Task: estimate the r2SCAN+U result for EuMn2O3 [P-3m1].
Answer: Eu 5d partial density of states at the Fermi level per eV per Eu atom 0.036, Eu 4f partial density of states at the Fermi level per eV per Eu atom 1.20, Mn 3d partial density of states at the Fermi level per eV per Mn atom 0.009 and O 2p partial density of states at the Fermi level per eV per O atom 0.014

Task: estimate the r2SCAN result for LaPt2Al2 [P4/nmm].
Answer: La 5d partial density of states at the Fermi level per eV per La atom 1.04, La 4f partial density of states at the Fermi level per eV per La atom 0.12, Pt 5d partial density of states at the Fermi level per eV per Pt atom 0.36 and Al 3p partial density of states at the Fermi level per eV per Al atom 0.69

Q: What does r2SCAN give for CrPd3 [I4/mmm]?
A: The Cr 3d partial density of states at the Fermi level per eV per Cr atom is 1.39 and the Pd 4d partial density of states at the Fermi level per eV per Pd atom is 0.79.

Task: estimate the r2SCAN result for CaMgIn2 [Pnma].
Answer: Ca 3d partial density of states at the Fermi level per eV per Ca atom 0.36, In 5s partial density of states at the Fermi level per eV per In atom 0.090 and In 5p partial density of states at the Fermi level per eV per In atom 0.32

Q: What does r2SCAN give for Mg8Au2In [Imm2]?
A: The Au 5d partial density of states at the Fermi level per eV per Au atom is 0.030, the In 5s partial density of states at the Fermi level per eV per In atom is 0.044 and the In 5p partial density of states at the Fermi level per eV per In atom is 0.52.

Task: estimate the r2SCAN result for CoVS2 [Pnma].
Answer: Co 3d partial density of states at the Fermi level per eV per Co atom 0.69, V 3d partial density of states at the Fermi level per eV per V atom 0.61 and S 3p partial density of states at the Fermi level per eV per S atom 0.075

Task: estimate the r2SCAN result for Ti3AuC [P21/m].
Answer: Ti 3d partial density of states at the Fermi level per eV per Ti atom 0.83, Au 5d partial density of states at the Fermi level per eV per Au atom 0.11 and C 2p partial density of states at the Fermi level per eV per C atom 0.057

Task: estimate the r2SCAN result for ScAlB4 [Pbam].
Answer: Sc 3d partial density of states at the Fermi level per eV per Sc atom 0.42, Al 3p partial density of states at the Fermi level per eV per Al atom 0.047 and B 2p partial density of states at the Fermi level per eV per B atom 0.090

Q: What does r2SCAN give for YPdBC [P4/nmm]?
A: The Y 4d partial density of states at the Fermi level per eV per Y atom is 0.25, the Pd 4d partial density of states at the Fermi level per eV per Pd atom is 0.12, the B 2p partial density of states at the Fermi level per eV per B atom is 0.16 and the C 2p partial density of states at the Fermi level per eV per C atom is 0.11.

Task: estimate the r2SCAN result for Mg2IrPt [P4/mmm].
Answer: Ir 5d partial density of states at the Fermi level per eV per Ir atom 0.37 and Pt 5d partial density of states at the Fermi level per eV per Pt atom 0.18

Task: estimate the r2SCAN result for Pt5Cu6Zn [Immm].
Answer: Pt 5d partial density of states at the Fermi level per eV per Pt atom 0.37, Cu 3d partial density of states at the Fermi level per eV per Cu atom 0.18 and Zn 3d partial density of states at the Fermi level per eV per Zn atom 0.005

Q: What does r2SCAN give for Hf4CoAuP2 [Pm]?
A: The Hf 5d partial density of states at the Fermi level per eV per Hf atom is 0.50, the Co 3d partial density of states at the Fermi level per eV per Co atom is 0.48, the Au 5d partial density of states at the Fermi level per eV per Au atom is 0.072 and the P 3p partial density of states at the Fermi level per eV per P atom is 0.070.

Q: What does r2SCAN give for TiPt12In3 [P4/mmm]?
A: The Ti 3d partial density of states at the Fermi level per eV per Ti atom is 0.32, the Pt 5d partial density of states at the Fermi level per eV per Pt atom is 0.77, the In 5s partial density of states at the Fermi level per eV per In atom is 0.11 and the In 5p partial density of states at the Fermi level per eV per In atom is 0.095.

Q: What does r2SCAN give for Y2Ir2Zn [C2/c]?
A: The Y 4d partial density of states at the Fermi level per eV per Y atom is 0.41, the Ir 5d partial density of states at the Fermi level per eV per Ir atom is 0.29 and the Zn 3d partial density of states at the Fermi level per eV per Zn atom is 0.012.

Q: What does r2SCAN give for V2FeRh5 [Pbam]?
A: The V 3d partial density of states at the Fermi level per eV per V atom is 0.62, the Fe 3d partial density of states at the Fermi level per eV per Fe atom is 0.57 and the Rh 4d partial density of states at the Fermi level per eV per Rh atom is 0.48.

Task: estimate the r2SCAN+rVV10 result for Ba4AuBi2 [R-3m].
Answer: Ba 5d partial density of states at the Fermi level per eV per Ba atom 0.89, Au 5d partial density of states at the Fermi level per eV per Au atom 0.014, Bi 6s partial density of states at the Fermi level per eV per Bi atom 0.084 and Bi 6p partial density of states at the Fermi level per eV per Bi atom 0.077

Q: What does r2SCAN give for Ca2Pt4Al3Sn [P-4m2]?
A: The Ca 3d partial density of states at the Fermi level per eV per Ca atom is 0.34, the Pt 5d partial density of states at the Fermi level per eV per Pt atom is 0.30, the Al 3p partial density of states at the Fermi level per eV per Al atom is 0.39, the Sn 5s partial density of states at the Fermi level per eV per Sn atom is 0.037 and the Sn 5p partial density of states at the Fermi level per eV per Sn atom is 0.58.

Q: What does r2SCAN give for TaNb6Mo3 [P21/m]?
A: The Ta 5d partial density of states at the Fermi level per eV per Ta atom is 1.03, the Nb 4d partial density of states at the Fermi level per eV per Nb atom is 0.81 and the Mo 4d partial density of states at the Fermi level per eV per Mo atom is 0.66.

Task: estimate the r2SCAN result for Cr2CoNi [Pmmm].
Answer: Cr 3d partial density of states at the Fermi level per eV per Cr atom 0.87, Co 3d partial density of states at the Fermi level per eV per Co atom 0.96 and Ni 3d partial density of states at the Fermi level per eV per Ni atom 0.71

Q: What does r2SCAN give for LaY2P3 [Immm]?
A: The La 5d partial density of states at the Fermi level per eV per La atom is 0.055, the La 4f partial density of states at the Fermi level per eV per La atom is 0.016, the Y 4d partial density of states at the Fermi level per eV per Y atom is 0.045 and the P 3p partial density of states at the Fermi level per eV per P atom is 0.058.

Task: estimate the r2SCAN+rVV10 result for ordered HgTe0.5Se0.5 [P-4m2].
Answer: Hg 5d partial density of states at the Fermi level per eV per Hg atom 0.001, Te 5s partial density of states at the Fermi level per eV per Te atom 0.00, Te 5p partial density of states at the Fermi level per eV per Te atom 0.015 and Se 4p partial density of states at the Fermi level per eV per Se atom 0.010

Q: What does r2SCAN give for Fe3Zn4 [P63/m]?
A: The Fe 3d partial density of states at the Fermi level per eV per Fe atom is 0.56 and the Zn 3d partial density of states at the Fermi level per eV per Zn atom is 0.008.

Q: What does r2SCAN give for AgAu7Ga2 [I4/mmm]?
A: The Ag 4d partial density of states at the Fermi level per eV per Ag atom is 0.041, the Au 5d partial density of states at the Fermi level per eV per Au atom is 0.10, the Ga 4s partial density of states at the Fermi level per eV per Ga atom is 0.11 and the Ga 4p partial density of states at the Fermi level per eV per Ga atom is 0.47.

Q: What does r2SCAN give for Ca6Zn5Sn [Immm]?
A: The Ca 3d partial density of states at the Fermi level per eV per Ca atom is 0.51, the Zn 3d partial density of states at the Fermi level per eV per Zn atom is 0.005, the Sn 5s partial density of states at the Fermi level per eV per Sn atom is 0.032 and the Sn 5p partial density of states at the Fermi level per eV per Sn atom is 0.33.